Simulation summary

formula, symmetry, theory, remark, result
tetragonal CaAgGa₂Ge (calcium silver gallium germanide), I4mm, GGA-PBEsol, -, lowest optical phonon frequency at Γ (imaginary shown as negative) 69.23 cm-1; ab-plane electron-phonon resistivity at room temperature 13.25 μΩ cm; phonon-induced electrical resistivity in the c direction at room temperature 82.64 μΩ cm; λ_ep 0.374; electronic mean free path ℓ at room temperature 11.62 nm
tetragonal intermetallic Pd₆FeCoAg₄, I4/mmm, r²SCAN, not the ground state, mass density 10.79 g cm⁻³; ⟨d_NN⟩ 2.709 Å; cell parameter a 3.970 Å; cell length c 23.15 Å; mean interatomic distance between iron and its 12 nearest neighbouring atoms 2.676 Å; mean interatomic distance between cobalt and its 12 nearest neighbouring atoms 2.676 Å